Computed values

Q: What does r2SCAN meta-GGA give for Pd12SiBi3 in P4/mmm, #123?
A: The width of the hyperbolic region is 0.00 eV and the ⟨ε2^inter⟩ (800–2500 nm) is 31.

Q: What does r2SCAN meta-GGA give for CaAu4In in Cmmm, #65?
A: The width of the hyperbolic region is 0.00 eV and the ⟨ε2^inter⟩ (800–2500 nm) is 37.

Task: estimate the r2SCAN meta-GGA result for MgNbZn6 in P4/mmm, #123.
Answer: width of the hyperbolic region 0.00 eV and ⟨ε2^inter⟩ (800–2500 nm) 39

Q: What does r2SCAN meta-GGA give for Zr8Cu in I4/mmm, #139?
A: The width of the hyperbolic region is 0.00 eV and the ⟨ε2^inter⟩ (800–2500 nm) is 57.